compound  system  method  remark  ¹¹⁵In NMR quadrupolar coupling parameter C_Q [MHz]  EFG asymmetry parameter η
InGaZnO<sub>4</sub> (amorphous)  In atom (neighbours O at 2.08, 2.09, 2.13, 2.20 and 2.27 Å; nearest metal Zn at 3.11 Å; 2.35 Å from the defect) at an O vacancy (charge +2; the missing O was bonded to 3 In and 1 Zn; nearest metals In at 2.2 Å, In at 2.4 Å, Zn at 2.5 Å, In at 2.5 Å and Zn at 3.1 Å)  DFT (r2SCAN)  such values missed their lab check, which had only other elements; a learned potential made the glass  193  0.13